Simulation summary

Q: What does r2SCAN molecular dynamics give for one impact of a neutral 50 eV Ar atom on β-Si3N4(0001) slab carrying 6.0 OH and 6.0 NH per square nanometer (θi = 0°, aimed at a spot 0.1 Å from the highest-lying Si atom, trajectory line 0.96 Å from O lying 1.2 Å above the top and 1.84 Å from H lying 1.1 Å above the top, T = 0 K, depth counted down from the host's highest atom, negative above it) (remark: one trajectory, not a mean)?
A: The E_kin of the slab at 215.9 fs is 10.32 eV.

Task: estimate the r2SCAN molecular dynamics result for one impact of a neutral 50 eV Ne atom on fluorinated monoclinic HfO2(-111) surface with 18.3 F atoms per nm² (incident at 90° to the surface plane, undeflected path 1.14 Å from F and 1.30 Å from Hf, respectively 1.0 Å above and 0.5 Å below the highest host atom, depth positive below that atom, target temperature 0 K) (remark: one trajectory, not a mean).
Answer: E_kin of the slab at 0.6 fs 0.00 eV, E_kin of the slab at 3.6 fs 0.00 eV, E_kin of the slab at 6.6 fs 0.03 eV, E_kin of the slab at 9.7 fs 1.38 eV, E_kin of the slab at 13.1 fs 6.53 eV and E_kin of the slab at 16.5 fs 7.29 eV

Q: What does r2SCAN molecular dynamics give for one impact of a neutral 5 eV H atom on monolayer WSe2 (polar angle 0°, impact parameter 0.51 Å relative to the outermost Se and 1.48 Å relative to W 1.7 Å below the top, 0 K, depth referenced to the highest host atom (negative above)) (remark: one trajectory, not a mean)?
A: The E_kin of the slab at 71.1 fs is 0.09 eV.

Task: estimate the r2SCAN molecular dynamics result for one impact of a neutral 35 eV Ar atom on bare MgO(100) surface (incident along the normal, aimed at a point 0.1 Å from the middle of the widest gap between the top atoms, on a line that passes 1.40 Å from O at the top and 1.45 Å from Mg at the top, slab at 0 K, depths below the host's highest atom, negative above it) (remark: the total energy wasn't well conserved; one trajectory, not a mean).
Answer: E_kin of the slab at 30.1 fs 12.14 eV, E_kin of the slab at 44.3 fs 12.40 eV, E_kin of the slab at 125 fs 9.62 eV, E_kin of the slab at 152.3 fs 9.41 eV, E_kin of the slab at 186 fs 8.75 eV and E_kin of the slab at 207.9 fs 10.70 eV

Q: What does r2SCAN molecular dynamics give for one impact of a neutral 50 eV Ne atom on p(2×2) asymmetric-dimer model of clean Si(100) (θ = 0° from the surface normal, impact parameter b = 1.79 Å (Si, top layer) and 0.84 Å (Si, depth 1.4 Å), T_slab = 0 K, depth = 0 at the topmost host atom, negative above) (remark: one trajectory, not a mean)?
A: The E_kin of the slab at 17.9 fs is 3.04 eV, the E_kin of the slab at 19.4 fs is 5.82 eV, the E_kin of the slab at 47.3 fs is 19.84 eV, the E_kin of the slab at 101.3 fs is 13.75 eV, the E_kin of the slab at 299.3 fs is 11.19 eV and the E_kin of the slab at 542.3 fs is 8.67 eV.

Task: estimate the r2SCAN molecular dynamics result for one impact of a neutral 25 eV Ar atom on α-quartz SiO2(0001), 9.7 geminal silanols/nm², after OH → F exchange of 9.7 per nm² (0° incidence, line of flight 1.19 Å from F located 1.3 Å above the top and 1.39 Å from Si located at the top, surface temperature 0 K, depths relative to the host's highest atom, below positive) (remark: one trajectory, not a mean).
Answer: E_kin of the slab at 282.9 fs 6.46 eV

Q: What does r2SCAN molecular dynamics give for one impact of a neutral 25 eV Ar atom on Cu(111) surface, bare before 9.1 Cl per nm² were added (along the normal, aimed 0.1 Å from the highest Cu atom, closest distance of the line 1.83 Å to Cl 1.6 Å above the top and 1.97 Å to Cl 1.6 Å above the top, with the slab at 0 K, depths taken from the host's highest atom, positive beneath, negative above) (remark: one trajectory, not a mean)?
A: The E_kin of the slab at 1.2 fs is 0.00 eV, the E_kin of the slab at 7.1 fs is 0.00 eV, the E_kin of the slab at 13.1 fs is 0.01 eV, the E_kin of the slab at 19.3 fs is 0.21 eV, the E_kin of the slab at 26.5 fs is 2.06 eV and the E_kin of the slab at 38.6 fs is 11.51 eV.

Q: What does r2SCAN molecular dynamics give for one impact of a neutral 50 eV Ar atom on Cl-terminated Si0.5Ge0.5(100)-(2×1) (one Cl per dimer atom) (incident at 90° to the surface plane, undeflected path 1.58 Å from Cl and 1.82 Å from Si, respectively 1.9 Å above and 2.5 Å below the highest host atom, depth positive below that atom, target temperature 0 K) (remark: one trajectory, not a mean)?
A: The E_kin of the slab at 27.4 fs is 5.86 eV, the E_kin of the slab at 32.1 fs is 7.11 eV, the E_kin of the slab at 61.1 fs is 10.78 eV, the E_kin of the slab at 168.6 fs is 10.33 eV, the E_kin of the slab at 336.6 fs is 9.50 eV and the E_kin of the slab at 543.6 fs is 7.85 eV.